First-principles data

Formula, Space group, Case, Functional, Result
LaNiO2, P4/mmm, "-2.4% biaxial strain in the (001) plane, other dimensions held", PBEsol, average nearest-neighbour interatomic distance 2.054 Å; shortest center-to-vertex distance in the Ni coordination polyhedron 1.896 Å; longest Ni–X distance (X = first-shell neighbor) 1.896 Å
AgHg2BSe4, "I-4, No. 82", "(001) in-plane biaxial strain of +1.6%, no out-of-plane cell relaxation", r2SCAN, average nearest-neighbour interatomic distance 2.324 Å; shortest center-to-vertex distance in the Hg coordination polyhedron 2.701 Å; longest Hg–X distance (X = first-shell neighbor) 2.774 Å
Zr3N4, "R-3m, No. 166", "(0001) in-plane biaxial strain of +1.6%, no out-of-plane cell relaxation", r2SCAN, average nearest-neighbour interatomic distance 2.177 Å; shortest center-to-vertex distance in the Zr coordination polyhedron 2.077 Å; longest Zr–X distance (X = first-shell neighbor) 2.312 Å
NaZnSH, "R-3m, No. 166", constrained to the NaZnSeH lattice, r2SCAN, average nearest-neighbour interatomic distance 2.107 Å; average distance from the S site to its 3 nearest neighbors 2.437 Å
Fr2AgGaF6, Fm-3m, "+1.5% biaxial strain in the (111) plane, other dimensions held", HSE06, average nearest-neighbour interatomic distance 2.251 Å; shortest center-to-vertex distance in the F coordination polyhedron 1.924 Å; longest F–X distance (X = first-shell neighbor) 1.924 Å
ZrSn3S6Se2, "R-3m, No. 166", constrained to the TiSn3S6Se2 lattice, r2SCAN, average nearest-neighbour interatomic distance 2.594 Å; average distance from the Zr site to its 6 nearest neighbors 2.572 Å
AlS, "R-3m, No. 166", constrained to the GaS lattice, r2SCAN+rVV10, average nearest-neighbour interatomic distance 2.313 Å; average distance from the Al site to its 4 nearest neighbors 2.378 Å
NbPdPt, "Imm2, No. 44", constrained to the NbCoPd lattice, r2SCAN, average nearest-neighbour interatomic distance 2.643 Å; average distance from the Pt site to its 9 nearest neighbors 2.681 Å
Ga4NAs3, "Pmm2, No. 25", constrained to the Ga4NP3 lattice, r2SCAN, average nearest-neighbour interatomic distance 2.151 Å; average distance from the As site to its 4 nearest neighbors 2.358 Å
In2GaAlN4, "P3m1, No. 156", constrained to the Sc2GaAlN4 lattice, r2SCAN, average nearest-neighbour interatomic distance 1.964 Å; average distance from the In site to its 4 nearest neighbors 2.086 Å
ZnScAlSe3Te, "P1, No. 1", constrained to the ZnGaAlSe3Te lattice, r2SCAN, average nearest-neighbour interatomic distance 2.448 Å; average distance from the Sc site to its 4 nearest neighbors 2.601 Å
InAlAsBi, "P222_1, No. 17", constrained to the InAlAsSb lattice, r2SCAN, average nearest-neighbour interatomic distance 2.577 Å; average distance from the Bi site to its 4 nearest neighbors 2.747 Å
B7NP6, "I-4m2, No. 119", "uniaxial [001] strain of -3.6%, laterally clamped", HSE06, average nearest-neighbour interatomic distance 1.874 Å; shortest center-to-vertex distance in the P coordination polyhedron 1.904 Å; longest P–X distance (X = first-shell neighbor) 1.913 Å
Ta3Ti3N4, "P4mm, No. 99", constrained to the Ta3W3N4 lattice, r2SCAN, average nearest-neighbour interatomic distance 2.103 Å; Ti-site bond distance averaged over the first neighbor shell 2.139 Å
Ti4O, "Pm-3m, No. 221", constrained to the Zr4O lattice, r2SCAN, average nearest-neighbour interatomic distance 2.463 Å; Ti-site bond distance averaged over the first neighbor shell 2.903 Å
Ni3In2Ge, "P6/mmm, No. 191", constrained to the Ni3In2Sn lattice, r2SCAN, average nearest-neighbour interatomic distance 2.609 Å; average distance from the Ge site to its 6 nearest neighbors 2.585 Å